DFT results

[transition-state theory on HSE06-D3(BJ)//r2SCAN+rVV10] amorphous SiO2 film surface with an areal OH density of 4.1/nm², reaction O-[C3H9Si]* + AlMe3 → O-AlMe2* + [C3H9Si]Me (AlMe3 = trimethylaluminium) at a full inhibitor layer of (dimethylamino)trimethylsilane (bound by SiMe3(NMe2) + H* → SiC3H9* + C2H7N; 2.8 per nm²), less one molecule per cell,, 1.45 nm² cell, gas at 10 Pa (remark: not checked against measurements; one patch of a glass that a learned potential made; the slab has a lower form; with estimated vibrations): log10 of the net turnover frequency in s⁻¹ at 150 °C, neglecting competing reactions = -17.8, log10 of the net turnover frequency in s⁻¹ at 250 °C, neglecting competing reactions = -14.8, log10 of the net turnover frequency in s⁻¹ at 350 °C, neglecting competing reactions = -12.7